Computed values

r²SCAN+U predicts that W2SiO6 (Pnma) has a maximum magnetic moment on an individual atom of 0.76 μ_B, a magnetization of 0.00 T and an energy gain of the FM state over the most stable alternative spin configuration of -125 meV per magnetic atom.
r²SCAN+U predicts that rhombohedral BaVB2O6 (No. 148) (remark: the magnetic order is undecided) has a maximum magnetic moment on an individual atom of 0.84 μ_B, a magnetization of 0.10 T and an energy gain of the FM state over the most stable alternative spin configuration of 0.0 meV per magnetic atom.
r²SCAN gives tetragonal HfGdRbO4 (No. 113) (remark: the magnetic order is undecided) a maximum magnetic moment on an individual atom of 6.82 μ_B, a magnetization of 0.00 T and an energy gain of the FM state over the most stable alternative spin configuration of -1 meV per magnetic atom.
r²SCAN predicts that hexagonal Sn3Fe12KSb3 (No. 189) has a maximum magnetic moment on an individual atom of 2.76 μ_B, a magnetization of 1.06 T, a magnitude of the spin polarisation of the Fermi-level density of states of 24 % and an energy gain of the FM state over the most stable alternative spin configuration of 17 meV per magnetic atom.
r²SCAN predicts that tetragonal Ti2InOTe2 (No. 123) has a maximum magnetic moment on an individual atom of 0.66 μ_B, a magnetization of 0.00 T, a magnitude of the spin polarisation of the Fermi-level density of states of 0.00 % and an energy gain of the FM state over the most stable alternative spin configuration of -53 meV per magnetic atom.
r²SCAN gives YSc22MoSe24S24 (P1) (remark: the magnetic order is undecided) a maximum magnetic moment on an individual atom of 1.92 μ_B, a magnetization of 0.02 T and an energy gain of the FM state over the most stable alternative spin configuration of 0.0 meV per magnetic atom.
r²SCAN gives trigonal NiCs5As2 (No. 164) a maximum magnetic moment on an individual atom of 1.06 μ_B, a magnetization of 0.00 T, a magnitude of the spin polarisation of the Fermi-level density of states of 0.00 % and an energy gain of the FM state over the most stable alternative spin configuration of -4 meV per magnetic atom.
r²SCAN predicts that tetragonal VHf2Si2 (No. 127) has a maximum magnetic moment on an individual atom of 1.03 μ_B, a magnetization of 0.00 T, a magnitude of the spin polarisation of the Fermi-level density of states of 0.00 % and an energy gain of the FM state over the most stable alternative spin configuration of -30 meV per magnetic atom.
r²SCAN+U gives orthorhombic V7CdF16 (No. 71) (remark: the magnetic order is undecided) a maximum magnetic moment on an individual atom of 2.30 μ_B, a magnetization of 0.11 T and an energy gain of the FM state over the most stable alternative spin configuration of -3 meV per magnetic atom.
r²SCAN gives cubic SnRuCoMn (No. 216) a maximum magnetic moment on an individual atom of 3.70 μ_B, a magnetization of 0.00 T, a magnitude of the spin polarisation of the Fermi-level density of states of 0.00 % and an energy gain of the FM state over the most stable alternative spin configuration of -43 meV per magnetic atom.
r²SCAN gives orthorhombic MnTh3Si5 (No. 74) a maximum magnetic moment on an individual atom of 2.92 μ_B, a magnetization of 0.00 T, a magnitude of the spin polarisation of the Fermi-level density of states of 0.00 % and an energy gain of the FM state over the most stable alternative spin configuration of -24 meV per magnetic atom.
r²SCAN predicts that Ni8O7 (P21/m) has a maximum magnetic moment on an individual atom of 1.57 μ_B, a magnetization of 0.00 T, a magnitude of the spin polarisation of the Fermi-level density of states of 0.00 % and an energy gain of the FM state over the most stable alternative spin configuration of -146 meV per magnetic atom.
r²SCAN predicts that tetragonal GeIr2O6 (No. 113) has a maximum magnetic moment on an individual atom of 0.31 μ_B, a magnetization of 0.00 T, a magnitude of the spin polarisation of the Fermi-level density of states of 0.00 % and an energy gain of the FM state over the most stable alternative spin configuration of -13 meV per magnetic atom.
r²SCAN gives Co3Ga2Sn (P4/nmm) a maximum magnetic moment on an individual atom of 1.04 μ_B, a magnetization of 0.00 T, a magnitude of the spin polarisation of the Fermi-level density of states of 0.00 % and an energy gain of the FM state over the most stable alternative spin configuration of -51.4 meV per magnetic atom.
HSE06 gives tetragonal In2Au3CuTi2 (No. 115) a maximum magnetic moment on an individual atom of 0.98 μ_B and a magnetization of 0.00 T.
r²SCAN gives Na2RhF6 (P-31m) a maximum magnetic moment on an individual atom of 0.58 μ_B, a magnetization of 0.00 T and an energy gain of the FM state over the most stable alternative spin configuration of -4 meV per magnetic atom.